{"formula": "Ni at the Σ11 STGB (boundary plane (332), tilt axis [1-10]) in fcc Cu", "case": "substitutional solute on the Cu site, 0.83 atoms nm⁻²", "xc": "r²SCAN", "remark": "the solute's site lies off the boundary plane", "shortest Ni–Cu interatomic distance [angstrom]": 2.38, "Ni solute Bader net charge [e]": -0.07, "Δδn (normal expansion, relative to clean GB) [angstrom]": -0.01}